First-principles data

Compound & System & Theory & Remark & log10 of the ratio of the uptake rate on Ru(0001) to that on SiO$_2$ at 250 °C & log10 of the ratio of the uptake rate on Ru(0001) to that on SiO$_2$ at 350 °C \\
\hline
bare Ru(0001) versus amorphous SiO2 with 4.1 OH per nm² & initial uptake of (2,4-dimethylpentadienyl)(ethylcyclopentadienyl)ruthenium after the inhibitor 3-hexyne (100 Pa; a full layer wherever it stays), precursor at 10 Pa & transition-state theory on rev-vdW-DF2//r²SCAN+rVV10 (no better than guessing on published processes) & this method missed its lab check on sticking probabilities; first steps on ideal surfaces, not a film's selectivity; one patch of a glass that a learned potential made; the slab has a lower form; this approach missed its lab check on selectivity; uptake on Ru(0001) is rough; uptake on SiO2 is rough & -13.0 & -11.8 \\